| Compound | System | Functional | Remark | Static permittivity perpendicular to c (at fixed strain) | Static permittivity along c (at fixed strain) |
|---|---|---|---|---|---|
| wurtzite GaN doped with 33.3% Sc on the cation sites | σ = 0, single SQS configuration, Ga<sub>32</sub>Sc<sub>16</sub>N<sub>48</sub> | r²SCAN | not checked against measurements | 10.71 | 13.19 |